First-principles data

| Crystal | Symmetry | Method | Calculated band gap [eV] |
|---|---|---|---|
| Ti3Fe8Ge | R3m | HSE06 | 0.0 |
| Ga3 In1 Zn1 | I4mm | r2SCAN | 0.0 |
| H2 Rb2 S4 Th1 | C2/m | HSE06 | 3.4 |
| Zn2Te3O7(TeO3) | Pnma | HSE06 | 4.0 |
| Cl5 Cs1 Fe1 K2 | I4/mcm | HSE06 | 3.7 |
| La1 Mg9 Rh2 | I4_1/amd | r2SCAN | 0.0 |
| BaGe7N10 | Pc | HSE06 | 3.8 |
| dilead trioxide | P2_1/c | GW (G0W0@r²SCAN) | 2.2 |
| C4H8K2N4NiO10 | P2_1/c | HSE06 | 3.9 |
| Ni2 Pd1 Rh1 | Pmmm | r2SCAN | 0.0 |
| Cu4 La3 Ni2 | C2/m | r2SCAN | 0.0 |
| Au1 Ba1 Ir1 Sb2 | P4/nmm | HSE06 | 0.0 |
| Ce1 Cu1 Ge1 H1 | P-3m1 | HSE06 | 0.0 |
| Al2 Mg1 S6 Te1 | C2/c | HSE06 | 2.4 |
| Cr3 Mn1 O16 P4 | Pm | HSE06 | 2.9 |
| Cr3 Li4 Mn1 O16 P4 | Pm | r²SCAN+U | 1.7 |
| Ca3 Ge2 Pd4 | C2/m | r2SCAN | 0.0 |
| S5 Ti1 | Cmcm | HSE06 | 0.0 |
| HfTiPt6 | P4/mmm | r2SCAN | 0.0 |
| Sb1 Sc4 Si1 | C2/c | r2SCAN | 0.0 |
| Nb2BC | Cmcm | r2SCAN | 0.0 |
| LaRhPdSb2 | P4/nmm | r2SCAN | 0.0 |
| In1 Rb1 Se4 Y2 | P-6m2 | HSE06 | 1.9 |
| F8 In1 Ti2 | Immm | HSE06 | 0.0 |
| BaPdTe | P63/mmc | HSE06 | 0.7 |
| Ge2 K1 Lu1 O6 | C2/c | HSE06 | 5.4 |
| cryolite-type sodium yttrium chloride | - | HSE06 | 6.7 |
| Ce1 Fe1 S3 Tl1 | Cmcm | HSE06 | 1.2 |
| MnGeF4 | C2/c | HSE06 | 4.3 |
| B5 Cd1 K3 O10 | P2_1/c | HSE06 | 5.7 |
| TlMn2SnO6 | P1 | r²SCAN+U | 0.3 |
| Nb2 O7 Rb2 Yb1 | I4/mmm | HSE06 | 0.1 |